Crystal & Space group & System & Method & Result \\
\hline
SrInClBr$_2$ & P2$_1$/m, monoclinic & ε$_{biax}$ = +2.4% in the (001) plane & r2SCAN meta-GGA & longest distance from Sr to its first shell of neighbours 3.208 Å; strain normal to the (001) plane -2.573 % \\
BaSr$_2$NiO$_4$ & C2/c, monoclinic & P = 7.5 GPa & HSE06 hybrid DFT & longest distance from Sr to its first shell of neighbours 2.681 Å; change in volume -7.387 % \\
SrO$_2$ & Cmcm, orthorhombic & ε$_{biax}$ = +2% in the (001) plane & r2SCAN meta-GGA & longest distance from Sr to its first shell of neighbours 2.582 Å; strain normal to the (001) plane -0.760 % \\
SrHfO$_3$ & Cmcm, orthorhombic & ε$_{biax}$ = +1.5% in the (001) plane & r2SCAN meta-GGA & longest distance from Sr to its first shell of neighbours 2.711 Å; strain normal to the (001) plane -0.748 % \\